Simulation summary

formula & space group & case & functional & work function [eV] \\
\hline
Sr2InGa2 & C2/m & (001) surface plane, top layer SrGa, then SrGa & DFT-r2SCAN & 2.67 \\
Mn3B & Cmcm & (001) surface plane, top layer MnB, then Mn & DFT-r2SCAN & 4.18 \\